Crystal & Space group & System & Functional & Result \\
\hline
Ga1 In1 P2 & P3m1, #156 & SL with (m, n) = (1, 1) & r²SCAN & Debye characteristic temperature from elastic data 360.0 K \\
FePtNi & P-6m2 & - & GGA-PBEsol & volumetric mass density 13.75 g/cm^3; avg. NN distance r_NN 2.435 angstrom; unit cell dimension a 4.074 angstrom; unit-cell parameter c 2.602 angstrom; Fe–neighbour distance averaged over the 11 closest atoms 2.581 angstrom \\
Al2 Ga1 Hf1 Ti1 W1 & Cm, #8 & SL with (m, n) = (1, 1) & rMS-RPBEl & E_form -0.3 eV/atom \\
Fe1 Nb1 Zr1 & P4/mmm, #123 & SL with (m, n) = (1, 1) & MACE-MPA-0 (machine-learned potential) & E_form 0.0 eV/atom \\